r²SCAN+rVV10 gives MoO2Cl2 adsorbed on a full inhibitor layer of aniline (bound by aniline + OH* → C6H6N* + H2O; 4.2 per nm²) on amorphous HfO2 surface with an OH density of 6.7 nm⁻² (cell footprint 1.19 nm²) (remark: one patch of a glass that a learned potential made) a shortest distance from the molecule's O to an inhibitor's H of 2.20 Å, a Mo height of the precursor above the pristine layer's top heavy atom of -0.7 Å and a net Bader charge of the adsorbed molecule of -0.09 e.

r²SCAN+rVV10 gives RuO4 adsorbed on a full inhibitor layer of benzotriazole (bound by benzotriazole → C6H4N3* + ½ H2; 5.0 per nm²) on bare TiN(100) (1.78 nm² cell) (remark: it binds more strongly between the inhibitors; the adsorbed precursor is ionized, so this holds only at about one per cell) a shortest distance from the molecule's O to an inhibitor's H of 2.50 Å, a Ru height of the precursor above the pristine layer's top heavy atom of 2.6 Å and a net Bader charge of the adsorbed molecule of -0.46 e.

r²SCAN+rVV10 gives isopropoxodimethylaluminium adsorbed on a full inhibitor layer of acetylacetone (enol) (bound by Hacac → C5H7O2* + ½ H2; 2.5 per nm²) on Ru (0001), bare (cell footprint 1.57 nm²) a shortest distance from the molecule's O to an inhibitor's H of 1.35 Å, a shortest distance from the molecule's Al to an inhibitor's O of 1.88 Å, an Al height of the precursor above the pristine layer's top heavy atom of -1.6 Å and a net Bader charge of the adsorbed molecule of 0.10 e.